Computed values

hexagonal Ca-Pd-Ga compound CaPd6Ga4 (space group P-6m2)
functional: DFT-r2SCAN
stiffness coefficient c11: 194 GPa
stiffness coefficient c12: 105 GPa
stiffness coefficient c13: 109 GPa
stiffness coefficient c33: 180 GPa
stiffness coefficient c44: 59.7 GPa

orthorhombic Ca-Au-In compound CaAu2In3 (space group Pmc2_1)
functional: DFT-r2SCAN
mean Bader basin volume V_Bader of Ca: 14.2 Å³
mean Bader basin volume V_Bader of Au: 28.3 Å³
mean Bader basin volume V_Bader of In: 22.5 Å³